Calculated properties

Formula & Symmetry & Case & Functional & Remark & Highest zone-center phonon frequency [cm-1] \\
\hline
tetragonal Br$_{4}$I$_{2}$K$_{2}$Te & #87 & - & DFT-r2SCAN & without LO-TO splitting & 177 \\
Zr3SnO8 & P-43m & - & HSE12s+SOC & without LO-TO splitting & 762 \\
rhombohedral Mo$_{2}$V$_{3}$ & #166 & -2.25% [0001] uniaxial strain & DFT-HSE06 & without LO-TO splitting & 287 \\
rhombohedral La$_{3}$N$_{2}$ & #166 & lattice fixed to that of Y$_{3}$N$_{2}$ & rVV10 & without LO-TO splitting & 437 \\
orthorhombic Al$_{3}$As$_{2}$P & #44 & - & DFT-r2SCAN & without LO-TO splitting & 422 \\
triclinic GaInSSe$_{2}$TeZn & #1 & - & DFT-PBEsol & without LO-TO splitting & 315 \\
tetragonal AsGa$_{2}$N & #115 & lattice fixed to that of Ga$_{2}$NP & DFT-PBEsol & without LO-TO splitting & 558 \\
anti-ThCr2Si2-type BiLa$_{2}$O$_{2}$ & - & -0.8% biaxial strain parallel to (001) & DFT-HSE06 & without LO-TO splitting & 450 \\